First-principles data

At the PBEsol level, the HfMnIrRh(110) surface (F-43m, cubic) (6.6 Å film) shows a specific surface energy of 2.14 J/m².

According to HSEsol, the Ru2IrSi3(110) surface (P4/mmm, tetragonal) (8.3 Å film) (remark: doubtful: it includes the strain energy of another functional's geometry) has a specific surface energy of 1.25 J/m².